First-principles data

Within HSE06+D3(BJ), C14H16Cl2N2O6 (P-1) (+2.4% biaxial strain in the (100) plane, other dimensions held) is found to have a theoretical minimum direct band gap of 2.502 eV and a hole effective mass m_h* harmonically averaged over directions of 5.022 m_0.
SiC (No. 156) was studied in LDA, where its theoretical minimum direct band gap equals 2.816 eV. As measured, SiC (3C, F-43m) has a smallest direct gap of 5.8 eV (X5v-X1c critical point transition, assigned with band calculation, reflectivity).
Within r²SCANh, ordered Ca₂Mg₀.₅Cd₀.₅PAs (No. 8) is found to have a theoretical minimum direct band gap of 2.264 eV.
Within r2SCAN, Si₂H₂Cl₄ (No. 14) (in the unit cell of Ge₂H₂Cl₄) is found to have a theoretical minimum direct band gap of 4.982 eV.
Ga4AlBP4Sb2 (Cm) (on the lattice of Ga4AlBAs4Sb2) was studied in HSEsol, where its theoretical minimum direct band gap equals 1.121 eV and its hole effective mass m_h* harmonically averaged over directions equals 0.171 m_0.
Within HSE06, LaYbH₂O₄ (No. 6) (under biaxial strain of -2.4% in the (100) plane, other dimensions fixed) (remark: 4f levels left out) is found to have a theoretical minimum direct band gap of 5.633 eV, a median of the energy distribution of optical transitions of 12.12 eV, a strain-induced change in total energy of 11.90 meV per atom and an average in-plane stress (σ_xx + σ_yy)/2 (tensile > 0) of -6.643 GPa.
ordered GaP₀.₅As₀.₂₅Sb₀.₂₅ (No. 156) was studied in LAK, where its theoretical minimum direct band gap equals 0.209 eV.
Within revTPSS, B₄P₃Sb (No. 38) is found to have a theoretical minimum direct band gap of 0.439 eV.